Formula & Functional & Remark & Result \\
\hline
Cc Ga2Se3(010) on P-4m2 CdZnTe2(100) [zincblende (110)] & r²SCAN+rVV10 & - & W$_{sep}$ 0.36 J m⁻²; d$_{min}$ (film–substrate) 2.65 Å; interface dipole (ID) 0.28 eV \\
a-Be$_{0.9}$Mg$_{0.1}$O/GaN insulator-semiconductor interface & r²SCAN with hybrid band edges & a learned potential made the glass & hole injection barrier 1.749 eV \\
Rh(111) on top of rutile-type GeO$_{2}$(100) & r²SCAN+rVV10 with HSE06 band edges & - & electron Schottky barrier 0.28 eV \\
LaOs2 on GaN(0001) & r²SCAN & - & specific interfacial energy 0.45 J m⁻² \\
GaSb$_{0.5625}$As$_{0.4375}$–AlSb$_{0.0625}$As$_{0.9375}$ heterointerface, strained to InP (110) & HSE06 + spin-orbit coupling & - & conduction band offset of AlSb0.0625As0.9375 with respect to GaSb0.5625As0.4375 0.212 eV; valence band offset of GaSb0.5625As0.4375 with respect to AlSb0.0625As0.9375 0.796 eV; calculated energy gap of GaSb0.5625As0.4375 0.695 eV; calculated energy gap of AlSb0.0625As0.9375 1.704 eV \\
HfNI on PtSe2 & HSE06 with r²SCAN's spin-orbit shift & - & calculated energy gap of PtSe$_{2}$ 1.741 eV; calculated energy gap of HfNI 1.367 eV \\
Im-3m Nb(110) on P6/mmm YGa2(10-11) & r²SCAN+rVV10 & - & W$_{sep}$ 3.06 J m⁻²; d$_{min}$ (film–substrate) 2.67 Å; work function of Nb minus that of YGa$_{2}$ 0.53 eV \\
β-Ga$_{1.5}$Al$_{0.5}$O$_{3}$–β-Al$_{0.75}$In$_{0.5}$Ga$_{0.75}$O$_{3}$ heterointerface, strained to β-Ga$_{2}$O$_{3}$ ($\bar{2}$01) & a dielectric-dependent hybrid + spin-orbit coupling & this method failed a lab check: barrier for holes & valence band offset of β-Ga1.5Al0.5O3 with respect to β-Al0.75In0.5Ga0.75O3 -0.311 eV \\